| formula | case | functional | remark | result |
|---|---|---|---|---|
| tetragonal (P42/nmc) ZrO2 with Gd on 6.25% of the cation sites and compensating vacancies on 1.56% of the O sites | clamped to the polar phase's (111) plane at +1% biaxial strain, in its own lowest orientation, one quasi-random Zr30Gd2O63 cell | r2SCAN+rVV10 | - | mean Born dynamical charge of Gd 4.06 e; mean Born dynamical charge of Zr 5.39 e; mean Born dynamical charge of O -2.70 e |
| adsorbate-free wurtzite-type ZnO(10-10) | surface Zn atom (bonded to 2 O, and to N of the adsorbate; 0.2 Å above the adsorbate-free surface's top heavy atom) beside the adsorbed product of the step Hf(NMe2)4 → Hf(NMe2)3* + NMe2*, at a coverage of 0.75/nm² | HSE06 ΔSCF on r2SCAN+rVV10 geometries | its lab check passed, but had no case like this; the product may have lower forms | Zn 2p3/2 chemical shift referenced to the substrate's own Zn 2p3/2 line 0.31 eV |